{"compound": "ordered Si0.5Sn0.5", "space_group": "Pmma", "system": "-2% uniaxial strain along [010]", "method": "GFN1-xTB (tight binding)", "min. optical phonon freq. at Γ (imag. as negative) [cm^-1]": 16.52}